compound, case, theory, remark, ionic polarization from formal charges [μC/cm²]
16-formula-unit anatase TiO2 cell containing 1 Gd_Ti and 1 F_O, "zero-stress geometry in Pm, lowest-energy atomic arrangement found, directions of the perfect anatase cell, taking a ≤ b", PBEsol, "not checked against measurements; functionals give different space groups; the cell is polar, so this may be a frozen ferroelectric's response; includes local shifts around the defects", 2.3
rutile TiO2 with 2 Ti replaced by Y and 1 oxygen vacancy in a supercell of 8 formula units, "most energetically favorable configuration examined, (101) film epitaxially constrained to the SnO2 lattice, symmetry P1, ideal rutile parent-cell axes", r2SCAN+rVV10, not checked against measurements; the film keeps a shear from its dopants' order; undoped rutile TiO2 comes out much too soft; includes local shifts around the defects, 10.3
"perovskite BaTiO3:La,N (1 La_Ba + 1 N_O per 8 f.u.)", "zero-stress geometry with Cm symmetry, lowest-energy atomic arrangement found, axes chosen so that apc ≤ bpc ≤ cpc", LDA, "not checked against measurements; the cell is polar, so this may be a frozen ferroelectric's response; includes local shifts around the defects", 16.4
rock-salt CaO with 4 Zn for Ca in 16 formula units, "one quasi-random cell, stress-free, space group Cm, pseudocubic axes a ≤ b ≤ c", LDA, "not checked against measurements; functionals give different space groups; the cell is polar, so this may be a frozen ferroelectric's response; includes local shifts around the defects", 7.1
perovskite BaZrO3 with 2 La for Ba and 1 Ba vacancy in 8 formula units, "lowest arrangement found, stress-free, space group Pm, pseudocubic axes a ≤ b ≤ c", PBEsol, "not checked against measurements; the cell is polar, so this may be a frozen ferroelectric's response; includes local shifts around the defects", 7.7